Simulation summary

Crystal	Symmetry	Functional	Result
Y6Mg3O2N2Se6F2	P-1, triclinic	RPBE	E_ads(H) from RPBE 0.24 eV
Zr7C3Se6	C2/m	r2SCAN	magnetization M 0.0 μ_B/atom